Computed values

According to DFT (r2SCAN), trigonal CuAgC (P-3m1, trigonal) has a ΔHf of 0.69 eV/atom.
According to DFT (r2SCAN), monoclinic Hf4CrNi3As4 (Pm, monoclinic) has a ΔHf of -0.78 eV/atom.
According to DFT (r2SCAN), tetragonal MnFe3PtB4 (P4_2mc, tetragonal) has a ΔHf of -0.29 eV/atom.
At the r²SCAN+rVV10 level, Pt2ZrSe4 (P-3m1) shows a ΔHf of -0.85 eV/atom.
According to r²SCAN+rVV10, tetragonal AuSnF3 (I4/mmm, tetragonal) has a ΔHf of -1.84 eV/atom.
According to DFT (r2SCAN), hexagonal WMo6Re2C9 (P-6m2, hexagonal) has a ΔHf of -0.07 eV/atom.
According to DFT (r2SCAN), Sr2Ga2Te5 (Pbca) has a ΔHf of -1.12 eV/atom.
According to DFT (r2SCAN), Ca2PdZrO6 (C2/m) has a ΔHf of -2.59 eV/atom.
At the DFT (r2SCAN) level, triclinic GaRuNbO6 (P-1, triclinic) shows a ΔHf of -2.09 eV/atom.
According to DFT (r2SCAN), monoclinic Sr3Sc3Sb4 (Cm, monoclinic) has a ΔHf of -1.02 eV/atom.
At the DFT (r2SCAN) level, orthorhombic BaNi2Cu2Au2ZnSn2 (Imm2, orthorhombic) shows a ΔHf of -0.33 eV/atom.
At the r²SCAN+rVV10 level, TiCu3P2 (P21/m) shows a ΔHf of -0.41 eV/atom.
According to DFT (r2SCAN), trigonal TlPd2TiO5 (P-3m1, trigonal) has a ΔHf of -1.43 eV/atom.
At the r²SCAN+rVV10 level, orthorhombic VAu5BeSb3 (Pmma, orthorhombic) shows a ΔHf of 0.02 eV/atom.
According to r²SCAN+rVV10, orthorhombic Nb2SeS2 (Cmcm, orthorhombic) has a ΔHf of -1.20 eV/atom.
At the r²SCAN+rVV10 level, orthorhombic LaMg3As3 (Pnnm, orthorhombic) shows a ΔHf of -1.06 eV/atom.
According to DFT (r2SCAN), orthorhombic Y2Zn2O5 (Pnma, orthorhombic) has a ΔHf of -2.79 eV/atom.
At the DFT (r2SCAN) level, orthorhombic Al3B8 (Immm, orthorhombic) shows a ΔHf of 0.01 eV/atom.
At the r²SCAN+rVV10 level, Td-tungsten diselenide (spin-restricted) shows a ΔHf of -0.52 eV/atom. In experiments on WSe2 (P63/mmc), the formation enthalpy is -190.2 kJ/mol (298.15 K, third-law evaluation of vapour pressures at 1173-1423 K, uncertainty 10 kJ/mol, Knudsen effusion).
At the DFT (r2SCAN) level, monoclinic La3CuO5 (P2_1/m, monoclinic) shows a ΔHf of -3.13 eV/atom.
At the DFT (r2SCAN) level, tetragonal Ca2HfNb4O9 (P4/mmm, tetragonal) shows a ΔHf of -2.85 eV/atom.
At the r²SCAN+rVV10 level, ZnTi2GeS6 (Pna21) shows a ΔHf of -1.07 eV/atom.
According to r²SCAN+rVV10, monoclinic IrP2O5 (C2/m, monoclinic) has a ΔHf of -1.74 eV/atom.
At the DFT (r2SCAN) level, rhombohedral Fe3GaC (R-3m, rhombohedral) shows a ΔHf of 0.03 eV/atom.